According to r²SCAN+rVV10 shifted to the HSE06 gap, CsCeAuTe3 (Cmcm) has a zero-frequency electronic refractive index of 2.97, an ion-clamped dielectric constant of 8.80, a 589 nm refractive index of 2.85, a Δn (long-wavelength limit) of 0.541, a birefringence at 589 nm of 0.561 and a photon energy at which the direct absorption coefficient reaches 1 μm⁻¹ of 1.45 eV.
According to r²SCAN shifted to the HSE06 gap, CsTaB<sub>2</sub>O<sub>6</sub> (#31) has a zero-frequency electronic refractive index of 1.76, an ion-clamped dielectric constant of 3.09, a 589 nm refractive index of 1.79, a Δn (long-wavelength limit) of 0.027, a birefringence at 589 nm of 0.035 and a constringence of 38.
According to r²SCAN shifted to the HSE06 gap, ScP<sub>3</sub>O<sub>9</sub> (#9) has a zero-frequency electronic refractive index of 1.58, an ion-clamped dielectric constant of 2.51, a 589 nm refractive index of 1.60, a Δn (long-wavelength limit) of 0.017, a birefringence at 589 nm of 0.018 and a constringence of 70.
At the r²SCAN+rVV10 shifted to the HSE06 gap level, C<sub>6</sub>H<sub>13</sub>InO<sub>3</sub> (#1) shows a zero-frequency electronic refractive index of 1.59, an ion-clamped dielectric constant of 2.54, a 589 nm refractive index of 1.61, a Δn (long-wavelength limit) of 0.046, a birefringence at 589 nm of 0.052 and a constringence of 47.
According to r²SCAN+rVV10 shifted to the HSE06 gap, the cesium strontium uranium sulfide Cs<sub>2</sub>SrU<sub>2</sub>S<sub>7</sub> (#139) has a zero-frequency electronic refractive index of 2.45, an ion-clamped dielectric constant of 5.99, a 589 nm refractive index of 2.93, a Δn (long-wavelength limit) of 0.080, a birefringence at 589 nm of 0.065 and a photon energy at which the direct absorption coefficient reaches 1 μm⁻¹ of 2.06 eV.
At the r²SCAN shifted to the HSE06 gap level, CsAc2F7 (Cmmm) shows a zero-frequency electronic refractive index of 1.45, an ion-clamped dielectric constant of 2.11, a 589 nm refractive index of 1.46, a Δn (long-wavelength limit) of 0.005, a birefringence at 589 nm of 0.005 and a constringence of 90.
At the r²SCAN+rVV10 shifted to the HSE06 gap level, C<sub>13</sub>H<sub>12</sub>MnN<sub>8</sub> (#2) shows a zero-frequency electronic refractive index of 1.91, an ion-clamped dielectric constant of 3.65, a 589 nm refractive index of 2.01, a Δn (long-wavelength limit) of 0.444, a birefringence at 589 nm of 0.623 and a photon energy at which the direct absorption coefficient reaches 1 μm⁻¹ of 2.02 eV.
According to r²SCAN+rVV10 shifted to the HSE06 gap, the rubidium potassium protactinium selenide Rb<sub>2</sub>KPaSe<sub>4</sub> (#10) has a zero-frequency electronic refractive index of 2.17, an ion-clamped dielectric constant of 4.69, a 589 nm refractive index of 2.33, a Δn (long-wavelength limit) of 0.221, a birefringence at 589 nm of 0.294 and a photon energy at which the direct absorption coefficient reaches 1 μm⁻¹ of 2.62 eV.
According to r²SCAN+rVV10 shifted to the HSE06 gap, C6H5NO2S3 (P21/c) has a zero-frequency electronic refractive index of 1.90, an ion-clamped dielectric constant of 3.60, a 589 nm refractive index of 1.95, a Δn (long-wavelength limit) of 0.315, a birefringence at 589 nm of 0.348 and a constringence of 20.
At the r²SCAN+rVV10 shifted to the HSE06 gap level, Br<sub>2</sub>F<sub>5</sub> (#2) shows a zero-frequency electronic refractive index of 1.97, an ion-clamped dielectric constant of 3.88, a 589 nm refractive index of 2.26, a Δn (long-wavelength limit) of 0.672, a birefringence at 589 nm of 1.235 and a photon energy at which the direct absorption coefficient reaches 1 μm⁻¹ of 2.49 eV.
According to r²SCAN shifted to the HSE06 gap, CsB<sub>3</sub>H<sub>8</sub> (#63) has a zero-frequency electronic refractive index of 1.61, an ion-clamped dielectric constant of 2.58, a 589 nm refractive index of 1.62, a Δn (long-wavelength limit) of 0.065, a birefringence at 589 nm of 0.071 and a constringence of 49.
At the r²SCAN shifted to the HSE06 gap level, CsCr5Se8 (C2/m) shows a zero-frequency electronic refractive index of 3.29, an ion-clamped dielectric constant of 10.8, a 589 nm refractive index of 3.26, a Δn (long-wavelength limit) of 0.190, a birefringence at 589 nm of 0.588 and a photon energy at which the direct absorption coefficient reaches 1 μm⁻¹ of 1.22 eV.
According to r²SCAN+rVV10 shifted to the HSE06 gap, C7H3AgN2O6 (P21/c) has a zero-frequency electronic refractive index of 1.93, an ion-clamped dielectric constant of 3.71, a 589 nm refractive index of 2.02, a Δn (long-wavelength limit) of 0.324, a birefringence at 589 nm of 0.323 and a photon energy at which the direct absorption coefficient reaches 1 μm⁻¹ of 2.39 eV.
According to r²SCAN shifted to the HSE06 gap, CdAs (Pbca) has a zero-frequency electronic refractive index of 4.02, an ion-clamped dielectric constant of 16.2, a 589 nm refractive index of 4.75, a Δn (long-wavelength limit) of 0.133, a birefringence at 589 nm of 1.288 and a photon energy at which the direct absorption coefficient reaches 1 μm⁻¹ of 0.85 eV.
According to r²SCAN+rVV10 shifted to the HSE06 gap, C<sub>6</sub>H<sub>14</sub>O<sub>2</sub>S<sub>2</sub> (#2) has a zero-frequency electronic refractive index of 1.66, an ion-clamped dielectric constant of 2.77, a 589 nm refractive index of 1.68, a Δn (long-wavelength limit) of 0.109, a birefringence at 589 nm of 0.117 and a constringence of 50.
According to r²SCAN+rVV10 shifted to the HSE06 gap, C<sub>12</sub>H<sub>22</sub>Cl<sub>2</sub>MgN<sub>10</sub>O<sub>6</sub> (#2) has a zero-frequency electronic refractive index of 1.71, an ion-clamped dielectric constant of 2.92, a 589 nm refractive index of 1.75, a Δn (long-wavelength limit) of 0.373, a birefringence at 589 nm of 0.428 and a constringence of 22.
According to r²SCAN+U shifted to the HSE06 gap, CuMnSbO<sub>6</sub> (#102) has a zero-frequency electronic refractive index of 2.70, an ion-clamped dielectric constant of 7.31, a 589 nm refractive index of 3.40, a Δn (long-wavelength limit) of 0.082, a birefringence at 589 nm of 0.239 and a photon energy at which the direct absorption coefficient reaches 1 μm⁻¹ of 2.15 eV.
According to r²SCAN shifted to the HSE06 gap + spin-orbit coupling, the barium bismuth sulfide Ba<sub>2</sub>Bi<sub>2</sub>S<sub>5</sub> (#12) has a zero-frequency electronic refractive index of 3.12, an ion-clamped dielectric constant of 9.71, a 589 nm refractive index of 3.49, a Δn (long-wavelength limit) of 0.458, a birefringence at 589 nm of 0.531 and a photon energy at which the direct absorption coefficient reaches 1 μm⁻¹ of 1.42 eV.
According to r²SCAN shifted to the HSE06 gap, HoCrO<sub>4</sub>F (#12) has a zero-frequency electronic refractive index of 1.96, an ion-clamped dielectric constant of 3.86, a 589 nm refractive index of 2.04, a Δn (long-wavelength limit) of 0.121, a birefringence at 589 nm of 0.138 and a constringence of 18.
At the r²SCAN+U shifted to the HSE06 gap level, TlFe(SeO<sub>4</sub>)<sub>2</sub> (#148) shows a zero-frequency electronic refractive index of 1.89, an ion-clamped dielectric constant of 3.58, a 589 nm refractive index of 1.95, a Δn (long-wavelength limit) of 0.009, a birefringence at 589 nm of 0.012 and a constringence of 20.
According to r²SCAN shifted to the HSE06 gap + spin-orbit coupling, the silver bismuth gallium sulfide Ag<sub>2</sub>BiGaS<sub>4</sub> (#31) has a zero-frequency electronic refractive index of 2.74, an ion-clamped dielectric constant of 7.52, a 589 nm refractive index of 3.50, a Δn (long-wavelength limit) of 0.420, a birefringence at 589 nm of 1.201 and a photon energy at which the direct absorption coefficient reaches 1 μm⁻¹ of 1.98 eV.
At the r²SCAN+rVV10 shifted to the HSE06 gap level, the thallium lanthanum yttrium telluride Tl<sub>3</sub>LaY<sub>2</sub>Te<sub>6</sub> (#12) shows a zero-frequency electronic refractive index of 2.93, an ion-clamped dielectric constant of 8.58, a 589 nm refractive index of 3.36, a Δn (long-wavelength limit) of 0.054, a birefringence at 589 nm of 0.058 and a photon energy at which the direct absorption coefficient reaches 1 μm⁻¹ of 2.42 eV.
At the r²SCAN+rVV10 shifted to the HSE06 gap level, Cs<sub>3</sub>HBr<sub>2</sub> (#164) shows a zero-frequency electronic refractive index of 1.64, an ion-clamped dielectric constant of 2.70, a 589 nm refractive index of 1.67, a Δn (long-wavelength limit) of 0.008, a birefringence at 589 nm of 0.009 and a constringence of 29.
According to r²SCAN+rVV10 shifted to the HSE06 gap, the barium silver telluride Ba<sub>3</sub>Ag<sub>2</sub>Te<sub>4</sub> (#12) has a zero-frequency electronic refractive index of 2.64, an ion-clamped dielectric constant of 7.00, a 589 nm refractive index of 2.98, a Δn (long-wavelength limit) of 0.084, a birefringence at 589 nm of 0.144 and a photon energy at which the direct absorption coefficient reaches 1 μm⁻¹ of 2.40 eV.
According to r²SCAN shifted to the HSE06 gap, the lithium strontium ruthenium oxide LiSr<sub>3</sub>RuO<sub>6</sub> (#167) has a zero-frequency electronic refractive index of 2.12, an ion-clamped dielectric constant of 4.47, a 589 nm refractive index of 2.24, a Δn (long-wavelength limit) of 0.044, a birefringence at 589 nm of 0.071 and a constringence of 8.9.
At the r²SCAN shifted to the HSE06 gap level, Sr<sub>5</sub>O(PO<sub>4</sub>)<sub>3</sub> (#176) shows a zero-frequency electronic refractive index of 1.63, an ion-clamped dielectric constant of 2.66, a 589 nm refractive index of 1.65, a Δn (long-wavelength limit) of 0.015, a birefringence at 589 nm of 0.021 and a constringence of 42.
According to r²SCAN shifted to the HSE06 gap, the calcium tantalum oxide Ca<sub>2</sub>Ta<sub>2</sub>O<sub>7</sub> (#4) has a zero-frequency electronic refractive index of 2.01, an ion-clamped dielectric constant of 4.03, a 589 nm refractive index of 2.05, a Δn (long-wavelength limit) of 0.056, a birefringence at 589 nm of 0.060 and a constringence of 35.
According to r²SCAN+rVV10 shifted to the HSE06 gap, C<sub>22</sub>H<sub>28</sub>N<sub>2</sub>O<sub>6</sub> (#2) has a zero-frequency electronic refractive index of 1.75, an ion-clamped dielectric constant of 3.06, a 589 nm refractive index of 1.81, a Δn (long-wavelength limit) of 0.192, a birefringence at 589 nm of 0.239 and a constringence of 16.
According to r²SCAN+rVV10 shifted to the HSE06 gap, BaCdOTe (#186) has a zero-frequency electronic refractive index of 2.33, an ion-clamped dielectric constant of 5.44, a 589 nm refractive index of 2.50, a Δn (long-wavelength limit) of 0.149, a birefringence at 589 nm of 0.223 and a photon energy at which the direct absorption coefficient reaches 1 μm⁻¹ of 2.61 eV.
At the r²SCAN+U shifted to the HSE06 gap level, Fe2Ti3Sb(PO4)6 (P1) shows a zero-frequency electronic refractive index of 1.86, an ion-clamped dielectric constant of 3.48, a 589 nm refractive index of 1.95, a Δn (long-wavelength limit) of 0.045, a birefringence at 589 nm of 0.255 and a photon energy at which the direct absorption coefficient reaches 1 μm⁻¹ of 1.96 eV.
At the r²SCAN+rVV10 shifted to the HSE06 gap level, Ag<sub>2</sub>CdSiSe<sub>3</sub>S (#8) shows a zero-frequency electronic refractive index of 2.55, an ion-clamped dielectric constant of 6.52, a 589 nm refractive index of 2.79, a Δn (long-wavelength limit) of 0.076, a birefringence at 589 nm of 0.196 and a photon energy at which the direct absorption coefficient reaches 1 μm⁻¹ of 1.72 eV.
At the r²SCAN+rVV10 shifted to the HSE06 gap level, Cd<sub>2</sub>P<sub>2</sub>Se<sub>6</sub> (#12) shows a zero-frequency electronic refractive index of 2.66, an ion-clamped dielectric constant of 7.09, a 589 nm refractive index of 2.89, a Δn (long-wavelength limit) of 0.334, a birefringence at 589 nm of 0.440 and a photon energy at which the direct absorption coefficient reaches 1 μm⁻¹ of 2.83 eV.